[transition-state theory on HSE06-D3(BJ)//r2SCAN+rVV10] Si(100)-(2×1), with one H on each dimer atom, reaction Si-H* + Ni(acac)2 → Si-Ni(acac)* + Hacac (ligand exchange on a hydrogen-ended surface), 1.18 nm² cell (remark: not checked against measurements; a structure isn't fully relaxed; crowded by its periodic images; its electronic state is in doubt; the products lie above the transition state): log10 of the rate constant of crossing the barrier in s⁻¹ (from the adsorbed state, 100 °C) = -5.6, log10 of the rate constant of crossing the barrier in s⁻¹ (from the adsorbed state, 200 °C) = -1.7, log10 of the rate constant of crossing the barrier in s⁻¹ (from the adsorbed state, 300 °C) = 0.8, log10 of the rate constant of crossing the barrier in s⁻¹ (from the adsorbed state, 400 °C) = 2.6
[transition-state theory on HSE06-D3(BJ)//r2SCAN+rVV10 with a ωB97M-V cluster correction] α-cristobalite SiO2(101) with 4.9 single silanols per nm², reaction O-Si(SiCl3)Cl2* + H2O → O-SiCl2(OH)* + SiHCl3 (co-reactant's ligand exchange; following O-H* + Si2Cl6 → O-Si(SiCl3)Cl2* + HCl; the grafted Si is bonded to one O of the surface; SiCl3 = trichlorosilyl), 1.63 nm² cell (remark: r2SCAN+rVV10 missed its lab check on barriers; a higher saddle may lie on the way; other bonds change too): log10 of the rate constant of crossing the barrier in s⁻¹ (from the adsorbed state, 300 °C) = -2.6, log10 of the rate constant of crossing the barrier in s⁻¹ (from the adsorbed state, 400 °C) = -0.4